Calculations on an added W atom in a-Ni$_{60}$Nb$_{40}$ (relaxed from the largest voids, mean over sites) with RPBE on r²SCAN geometries (remark: not checked against measurements; a learned potential made the glass; other atoms move most in some hops) yield a solution energy at the easiest hop's saddle (against bulk W) of 2.48 eV.

Calculations on an extra Rh atom in amorphous Ni60Nb40 (relaxed from the largest voids, mean over sites) with PBEsol on r²SCAN geometries (remark: not checked against measurements; a learned potential made the glass; other atoms move most in some hops) yield a solution energy at the easiest hop's saddle (against bulk Rh) of 1.12 eV.

Calculations on an extra Ni atom in amorphous Ni50Zr50 (relaxed from the largest voids, mean over sites) with RPBE on r²SCAN geometries (remark: not checked against measurements; a learned potential made the glass; some hops end in hardly any well) yield a solution energy at the easiest hop's saddle (against bulk Ni) of 0.24 eV.

With DFT-r2SCAN, we obtain for an added W atom in a-Ru$_{50}$Ta$_{50}$ (relaxed from the largest voids, mean over sites) (remark: not checked against measurements; a learned potential made the glass; some hops end in hardly any well) a solution energy at the easiest hop's saddle (against bulk W) of 2.66 eV.

Calculations on an added Rh atom in a-Ru$_{72}$B$_{28}$ (relaxed from the largest voids, mean over sites) with RPBE on r²SCAN geometries (remark: not checked against measurements; a learned potential made the glass; other atoms move most in some hops) yield a solution energy at the easiest hop's saddle (against bulk Rh) of 2.18 eV.